Computed values

- ordered Mo0.25W0.75O3 (Pm, monoclinic): hybrid DFT (HSE06) calculated band gap 2.60 eV